{"formula": "Ge dangling bond (backed by three O) after Cl addition, near the GeO2/Ge(001) interface", "case": "3.6 Å from interface 2 on the amorphous GeO2 side", "xc": "HISS", "remark": "one site in one model; a nearby site is lower; a lower state of another sort isn't counted; the site was built around H, so may be tight; a lower structure may be missing; not checked against measurements", "reaction energy ΔE for passivation with a reservoir of Cl2 molecules (Fermi level in the middle of the germanium band gap, negative when exothermic) [eV]": -2.33, "E(products) − E(reactants) for passivation by HCl yielding 1/2 H2, with εF at germanium midgap [eV]": -1.31}
{"formula": "a Si dangling bond (backed by three C) with added Cl near the interface of SiO2 on the polar faces of 4H-SiC (model 2)", "case": "0.8 Å into the 4H-SiC from interface 1, the Si face, (0001), of 4H-SiC against SiO2", "xc": "HISS", "remark": "one site in one model; the site was built around H, so may be tight; a lower structure may be missing; not checked against measurements", "passivation reaction energy referenced to Cl2 molecules, with the Fermi level at midgap of 4H-SiC (negative = exothermic) [eV]": -1.24, "passivation energy E_pass (HCl in, 1/2 H2 out, negative = exothermic) at midgap Fermi level of 4H-SiC [eV]": -0.22}
{"formula": "an O vacancy with added Cl near the interface of amorphous HfO2 on amorphous SiO2", "case": "1.2 Å into the amorphous HfO2 from interface 1", "xc": "DFT (r2SCAN)", "remark": "one site in one model; a nearby site is lower; a lower state of another sort isn't counted; a lower structure may be missing; includes a wider rearrangement of the stack; not checked against measurements", "passivation energy with respect to molecular Cl2 for EF at midgap of amorphous HfO2 (exothermic < 0) [eV]": -2.92, "passivation reaction energy with HCl as source and 1/2 H2 as by-product, EF at mid-gap of amorphous HfO2 (negative if exothermic) [eV]": -1.95}
{"formula": "•In≡P2O dangling bond with an added Cl, near the Al2O3/InP(001) interface with In termination", "case": "0.3 Å deep in InP, measured from interface 2, its cation-terminated (001) bottom face adjoining Al2O3", "xc": "HISS", "remark": "one site in one model; the defect moves or rebonds away from this site; the site was built around H, so may be tight; a lower structure may be missing; the passivant also bonds to other atoms; not checked against measurements", "passivation reaction energy relative to Cl2 molecules, with the Fermi level at InP midgap (negative if exothermic) [eV]": -1.54, "ΔEr of passivation by HCl releasing 1/2 H2 (ΔEr < 0 exothermic), EF = midgap of InP [eV]": -0.53}